DFT results

Compound	Space group	Case	Theory	Result
Co3Cu4	R-3m	+3% biaxial strain in the (0001) plane, other dimensions held	PBEsol	density of states within about 0.2 eV of the Fermi energy 0.981 states/eV per atom; spin polarization around the Fermi energy -65.17 %; maximum atom-resolved spin moment 1.638 μB; total energy per atom referenced to zero strain 26.12 meV atom⁻¹; mean in-plane stress (negative in compression) 12.25 GPa
MoWS2Te2	P-6m2	-0.75% biaxial strain in the (0001) plane	LDA	calculated electronic band gap 0.00 eV